{"formula": "HfO2", "sg": "Pca21", "case": "C on O's site next to N on O's site, charge 0, spin 1/2, on the O site with 4 Hf at a mean 2.18 Å and the O site with 4 Hf at a mean 2.18 Å, about C1 symmetry, nucleus: O with 3 Hf at 2.04 to 2.15 Å, 2.73 Å from the atom with the most spin", "xc": "HSE06", "remark": "the electron may be partly the host's own", "isotropic ¹⁷O hyperfine coupling a [MHz]": -8.31, "axial ¹⁷O hyperfine coupling b (A∥ = a + 2b) [MHz]": -4.43, "quadrupole coupling eQVzz/h of ¹⁷O [MHz]": 1.76, "field-gradient asymmetry η": 0.23, "net spin on the atom (in its Voronoi cell) [electrons]": 0.031, "net s spin on the atom (in its PAW sphere) [electrons]": 0.001}
{"formula": "monoclinic zirconia", "case": "Y(Zr)-H(i) complex, charge -1, spin 1/2, about C1 symmetry, nucleus: O with 4 Zr at 2.15 to 2.26 Å, 3.87 Å from the atom with the most spin", "xc": "r2SCAN on HSE06 geometries", "remark": "this charge is never the stable one; in a test radical the isotropic part was over 25% off the all-electron value", "isotropic ¹⁷O hyperfine coupling a [MHz]": -2.89, "axial ¹⁷O hyperfine coupling b (A∥ = a + 2b) [MHz]": -2.83}
{"formula": "α-alumina", "sg": "No. 167", "case": "Zr(Al)-H(i) complex, charge +1, spin 1/2, about C1 symmetry, nucleus: O with 3 Al at 1.85 to 1.98 Å, 1 Zr at 2.01 Å and 1 H at 2.07 Å, 2.07 Å from the atom with the most spin, mean of 2 alike", "xc": "DD-PBE0 on HSE06 geometries", "remark": "this charge is never the stable one", "isotropic ¹⁷O hyperfine coupling a [MHz]": -7.90, "axial ¹⁷O hyperfine coupling b (A∥ = a + 2b) [MHz]": -7.13, "quadrupole coupling eQVzz/h of ¹⁷O [MHz]": 2.39, "net spin on the atom (in its Voronoi cell) [electrons]": 0.036}